Calculated properties

r2SCAN+rVV10 predicts that a parallel bilayer of BN in Ab Bc stacking (sites lettered from the bottom, anions in capitals, doped by two symmetric gates, carriers at 300 K, atoms held fixed) (remark: not checked against measurements) has a fraction of holes in layer 1 from the bottom at p = 3×10¹³ cm⁻² of 0.64, a fraction of holes in layer 2 from the bottom at p = 3×10¹³ cm⁻² of 0.36, a fraction of holes in layer 1 from the bottom at p = 1×10¹³ cm⁻² of 0.76, a fraction of holes in layer 2 from the bottom at p = 1×10¹³ cm⁻² of 0.24, a fraction of holes in layer 1 from the bottom at p = 0.3×10¹³ cm⁻² of 0.85 and a fraction of holes in layer 2 from the bottom at p = 0.3×10¹³ cm⁻² of 0.15.